Calculated properties

When rutile TiO2 with 1 Ca for Ti and 2 Ta for Ti in 8 formula units (lowest arrangement found, stress-free, space group Cm, the ideal rutile cell's axes a ≤ b) is calculated with PBEsol on r2SCAN+rVV10 geometries (remark: not checked against measurements), the average calcium Born charge along a is 2.69 e, the average Born dynamical charge of Ca along b is 2.69 e, the avg. Ca Born effective charge (BEC, cc component) is 3.10 e, the average oxygen Born charge along a is -2.83 e, the average Born dynamical charge of O along b is -2.83 e and the avg. O Born effective charge (BEC, cc component) is -3.23 e.

When polar orthorhombic (Pca21) ZrO2 with Si on 6.25% of the cation sites ((001) film at -1% biaxial strain, one quasi-random Zr30Si2O64 cell, single domain, axis 1 the long one and 3 along the polarization as counted from fluorite) is calculated with DFT-PBEsol (remark: not checked against measurements), the piezoelectric charge constant d33,f of a clamped film, perpendicular to the film plane is -3.62 pm/V.